Calculated properties

ωB97M-V/C-PCM//B3LYP-D4 predicts that hydrolysis of the Si–N bond in the SiCN cluster model Si(NH₂)₃-NHSi(CH₃)₃ by H2O in aqueous solution (3 further explicit waters, in pure water, associative path) (remark: this method missed its lab check) has a reactant-complex free energy at 25 °C, referenced to the free reactants of 21.6 kJ mol⁻¹, a G_rel of the 1st TS (forming Si–O bond, 25 °C, zero at separated reactants) of 86.4 kJ mol⁻¹, a Gibbs free energy of the first intermediate (adduct) relative to the separated reactants at 25 °C of 9.2 kJ mol⁻¹, a G_rel of the 2nd TS (H transfer, 25 °C, reference: reactants at infinite separation) of 44.8 kJ mol⁻¹, a relative free energy at 25 °C of the adduct formed as the second intermediate, with the sum of the isolated reactants set to zero of 41.6 kJ mol⁻¹ and a free energy of the H-transfer transition state TS3 relative to the isolated reactants at 25 °C of 39.6 kJ mol⁻¹.

LAK ΔSCF on r²SCAN geometries gives a Ga atom (neighbours O at 1.92, 1.95, 1.98, 2.07, 2.09 and 2.22 Å; nearest metal Zn at 2.97 Å) in InGaZnO₄ (amorphous) (defect-free, quenched sample 6) (remark: not checked against measurements; a learned potential made the glass) a Ga 2p BE shift vs. mean Ga BE of the defect-free film of 0.15 eV.

PBEsol gives the band of the Si-O stretch of OH bonded to Si (mixed with the motion of the slab's own bonds; the lower in wavenumber of 2 such; one mode per cell) on α-quartz SiO2(0001) with 9.7 geminal silanols per nm² (1.4 nm² cell) (remark: such values missed their lab check in r2SCAN+rVV10; less sure, as it couples to atoms that were held) a harmonic vibrational wavenumber ν̃ of 876 cm^-1.

ωB97M-V//ωB97X-D3(BJ) predicts that the gas-phase dissociation Si(NMe2)3(OiPr)⁺ → Si(NMe2)2(OiPr) + NMe2⁺ (remark: not checked against measurements; a ground state's spin is unsure; the ion is taken intact, though it has a lower isomer) has a ΔE of dissociation at 0 K of 5.98 eV.

HSE06 on r²SCAN+rVV10 geometries predicts that antipolar o-ZrO₂ (Pbca) with 3.12% of cation sites occupied by La and 3.12% by Nb (stress-free, one quasi-random Zr30LaNbO64 cell) (remark: not checked against measurements) has a theoretical bandgap (counting any defect levels) of 4.67 eV.

r²SCAN-D4//PBE0-D3(BJ) gives the gas-phase reaction SiMe3(nBu) → SiHMe3 + C4H8 (C4H8: 1-butene) (remark: not checked against measurements) a single-step barrier height in enthalpy at 298 K of 341.1 kJ mol⁻¹.

a collision-limit estimate on CCSD(T)//PBE0-D3(BJ) predicts that the gas-phase reaction [AlMe2(OEt)]2 → 2 AlMe2(OEt) (remark: not checked against measurements) has a log10 of the upper-bound first-order rate constant (s⁻¹) in the high-pressure limit at 200 °C of -6.5, a log10 of the upper-bound first-order rate constant (s⁻¹) in the high-pressure limit at 300 °C of -1.7 and a log10 of the upper-bound first-order rate constant (s⁻¹) in the high-pressure limit at 400 °C of 1.7.

ωB97M-V without VV10//ωB97X-D3(BJ) gives gaseous RhF4 (name: rhodium tetrafluoride) (remark: not checked against measurements) an orientationally averaged static electronic polarizability of 6.50 Å3.

B3LYP-D4/C-PCM with no outer waters predicts that the water-solvated [FeF₂(OH)(H₂O)₃] complex (distorted octahedral, sextet) has a harmonic wavenumber of the highest-frequency mode of 3826 cm^-1.

r²SCAN-D4//ωB97X-D3(BJ) predicts that the gas-phase dissociation Rh(dmae) → Rh + dmae (dmae: 2-dimethylaminoethoxo) (remark: not checked against measurements; a ground state's spin is unsure; an atom's spin-orbit lowering may be too small) has a bond dissociation energy at 0 K of 3.06 eV.

PBE0-D3(BJ) gives gaseous Ga(NEt2)3 a d(Ga-N), centre to ligand of 1.827 Å, a q_IAO of the central Ga of 0.87 e and a Q_Bader of the central Ga of 1.65 e.

scalar-relativistic Hartree-Fock predicts that an isolated pair of neutral Ge and Ba atoms (lowest electronic state found, relative to the separate atoms) (remark: not checked against measurements) has a potential energy of interaction with the atoms 0.7 Å apart of 857.1 eV, a potential energy of interaction with the atoms 0.8 Å apart of 520.9 eV, a potential energy of interaction with the atoms 0.9 Å apart of 323.5 eV, a potential energy of interaction with the atoms 1 Å apart of 209.6 eV, a potential energy of interaction with the atoms 1.1 Å apart of 141.0 eV and a potential energy of interaction with the atoms 1.2 Å apart of 96.87 eV.